r²SCAN+U+rVV10 predicts that tetragonal RbCrF3 perovskite [I4/mcm] has a crystal density of 4.30 g/cm³.

r²SCAN+rVV10 gives 3R-Ta2CS2 a crystal density of 9.12 g/cm³, a decomposition energy (negative if stable) of -40 meV atom⁻¹, an E_coh of 7.19 eV atom⁻¹ and a density of states at the Fermi energy of 0.27 per eV per atom.

GGA-PBE predicts that SrPd2As2 [I4/mmm] has a crystal density of 7.34 g/cm³, a decomposition energy (negative if stable) of -13 meV atom⁻¹, an E_coh of 3.76 eV atom⁻¹ and a density of states at the Fermi energy of 0.40 per eV per atom.

When LiYbF4 (I41/a) is measured, the density is 6.09 g/cm³ (single crystal). r²SCAN+rVV10 gives LiYbF4 [I41/a] a crystal density of 6.24 g/cm³, a decomposition energy (negative if stable) of -20 meV atom⁻¹ and an E_coh of 5.12 eV atom⁻¹.

r²SCAN gives CsLi2(OH)3 [P21/m] a crystal density of 3.22 g/cm³, a decomposition energy (negative if stable) of -22 meV atom⁻¹ and an E_coh of 3.74 eV atom⁻¹.

In experiments on Cu3SnS4 (I-42m), the density is 4.56 g/cm³ (kuramite). GGA-PBE predicts that tetragonal Cu3SnS4 has a crystal density of 4.60 g/cm³, a decomposition energy (negative if stable) of -16 meV atom⁻¹, an E_coh of 3.59 eV atom⁻¹ and a density of states at the Fermi energy of 0.52 per eV per atom.

PBE+U predicts that ZnMnO2 [Pna21] has a crystal density of 4.81 g/cm³.

r²SCAN predicts that CsCaAs [P4/nmm] has a crystal density of 3.70 g/cm³, a decomposition energy (negative if stable) of -125 meV atom⁻¹ and an E_coh of 2.94 eV atom⁻¹.

r²SCAN gives BaLaNbVO6 [Pc] a crystal density of 6.54 g/cm³ and an E_coh of 6.59 eV atom⁻¹.

r²SCANh gives K3Na2Lu7O13 [Pmn21] a crystal density of 7.45 g/cm³ and a decomposition energy (negative if stable) of 35 meV atom⁻¹.

r²SCAN gives Ti2IrSi2 [C2/m] a crystal density of 7.66 g/cm³, a decomposition energy (negative if stable) of 88 meV atom⁻¹, an E_coh of 6.04 eV atom⁻¹ and a density of states at the Fermi energy of 0.60 per eV per atom.

r²SCAN predicts that Tl2Cu3GaSe4 [P42/mcm] has a crystal density of 7.39 g/cm³, a decomposition energy (negative if stable) of 43 meV atom⁻¹ and an E_coh of 3.27 eV atom⁻¹.